When one CO2 molecule in SiO2 glass of ordinary density modelled by the bond-switching method is calculated with r2SCAN on r2SCAN+rVV10 geometries (remark: not checked against measurements; the glass is a bond-switching model), the gas permeation barrier, taken as the maximum insertion energy along the easiest path through the glass with respect to the free gas (median of 5 supercells) is 0.92 eV and the migration barrier from the lowest-energy site to the highest saddle point on the most favorable path through the glass, median across 5 simulation cells is 1.13 eV.